DFT results

At the r2SCAN+rVV10 level, rhombohedral Rb₄La₃NpSe₈ (rubidium lanthanum neptunium selenide) (R3̄m, No. 166) shows a magnetization of 0.088 T.

According to r2SCAN+U, triclinic TlPuSn₂Br₈ (thallium plutonium tin bromide) (P1̄, No. 2) has a magnetization of 0.13 T.

At the r2SCAN meta-GGA level, tetragonal CoNi₂PtN (cobalt nickel platinum nitride) (P4/mmm, No. 123) shows a magnetization of 0.70 T and a Fermi-level spin polarization of -71 %.

At the r2SCAN meta-GGA level, HfMnCo2Ir2Ga2 (P-4m2) shows a magnetization of 0.55 T and a Fermi-level spin polarization of 51 %.